Calculations on tetragonal Mg2Au2Al [P4/mbm, #127] with r²SCAN yield a principal component of the electric field gradient at the magnesium site of 1.12 ×10²¹ V/m², a Mg-site field-gradient asymmetry parameter of 0.35, a Mg quadrupolar coupling constant CQ (absolute value) of 5.38 MHz, a highest Mg NQR frequency of 1.58 MHz, a principal component of the electric field gradient at the aluminum site of 3.74 ×10²¹ V/m² and an Al-site field-gradient asymmetry parameter of 0.00.
With r2SCAN+rVV10, we obtain for orthorhombic La4BiTe3 [Cmmm, #65] a principal component of the electric field gradient at the bismuth site of -1.71 ×10²¹ V/m², a Bi-site field-gradient asymmetry parameter of 0.23, a Bi quadrupolar coupling constant CQ (absolute value) of 17.4 MHz and a highest Bi NQR frequency of 2.89 MHz.
Calculations on orthorhombic KBi2Cl8 [Cmmm, #65] with r2SCAN+rVV10 yield a principal component of the electric field gradient at the potassium site of 0.93 ×10²¹ V/m², a K-site field-gradient asymmetry parameter of 0.92, a K quadrupolar coupling constant CQ (absolute value) of 1.36 MHz, a highest K NQR frequency of 0.770 MHz, a principal component of the electric field gradient at the bismuth site of 6.28 ×10²¹ V/m² and a Bi-site field-gradient asymmetry parameter of 0.10.
Calculations on Li7NbO6 [R3] with r²SCAN yield a principal component of the electric field gradient at the niobium site of -2.54 ×10²¹ V/m², a Nb-site field-gradient asymmetry parameter of 0.00, a Nb quadrupolar coupling constant CQ (absolute value) of 19.7 MHz and a highest Nb NQR frequency of 3.28 MHz.
Calculations on monoclinic Na2FeIO6 [P21/c, #14] with r²SCAN yield a principal component of the electric field gradient at the iodine site of -1.00 ×10²¹ V/m², an I-site field-gradient asymmetry parameter of 0.63, an I quadrupolar coupling constant CQ (absolute value) of 16.6 MHz and a highest I NQR frequency of 4.67 MHz.
With r²SCAN, we obtain for cubic Ra2SrRuO6 [Fm-3m, #225] a principal component of the electric field gradient at the radium site of -3.33 ×10²¹ V/m², a Ra-site field-gradient asymmetry parameter of 0.00, a principal component of the electric field gradient at the strontium site of -0.81 ×10²¹ V/m², a Sr-site field-gradient asymmetry parameter of 0.00, a Sr quadrupolar coupling constant CQ (absolute value) of 5.95 MHz and a highest Sr NQR frequency of 0.992 MHz.
With r2SCAN+rVV10, we obtain for orthorhombic Sr3NiP2 [Pnma, #62] a principal component of the electric field gradient at the nickel site of 14.1 ×10²¹ V/m², a Ni-site field-gradient asymmetry parameter of 0.23, a Ni quadrupolar coupling constant CQ (absolute value) of 55.1 MHz and a highest Ni NQR frequency of 27.8 MHz.
Calculations on rhombohedral K4PuO6 [R-3c, #167] with r²SCAN yield a principal component of the electric field gradient at the oxygen site of 6.46 ×10²¹ V/m², an O-site field-gradient asymmetry parameter of 0.02, an O quadrupolar coupling constant CQ (absolute value) of 4.00 MHz and a highest O NQR frequency of 1.20 MHz.
With r²SCAN, we obtain for trigonal SrCaCu2Ge2 [P-3m1, #164] a principal component of the electric field gradient at the strontium site of -3.44 ×10²¹ V/m², a Sr-site field-gradient asymmetry parameter of 0.00, a Sr quadrupolar coupling constant CQ (absolute value) of 25.4 MHz, a highest Sr NQR frequency of 4.23 MHz, a principal component of the electric field gradient at the calcium site of -0.81 ×10²¹ V/m² and a Ca-site field-gradient asymmetry parameter of 0.00.
With r²SCAN, we obtain for monoclinic Na2CeS3 [C2/m, #12] a principal component of the electric field gradient at the cerium site of 3.98 ×10²¹ V/m² and a Ce-site field-gradient asymmetry parameter of 0.22.
Calculations on monoclinic Mn2ScTaO6 [P21/c, #14] with r2SCAN+U yield a principal component of the electric field gradient at the manganese site of -3.91 ×10²¹ V/m², a Mn-site field-gradient asymmetry parameter of 0.13, a Mn quadrupolar coupling constant CQ (absolute value) of 31.2 MHz, a highest Mn NQR frequency of 9.32 MHz, a principal component of the electric field gradient at the scandium site of 2.14 ×10²¹ V/m² and a Sc-site field-gradient asymmetry parameter of 0.55.
Calculations on orthorhombic RbNa2LiCl4 [Cmcm, #63] with r2SCAN+rVV10 yield a principal component of the electric field gradient at the rubidium site of -1.14 ×10²¹ V/m², a Rb-site field-gradient asymmetry parameter of 0.78, a Rb quadrupolar coupling constant CQ (absolute value) of 3.68 MHz, a highest Rb NQR frequency of 2.02 MHz, a principal component of the electric field gradient at the sodium site of 0.25 ×10²¹ V/m² and a Na-site field-gradient asymmetry parameter of 0.03.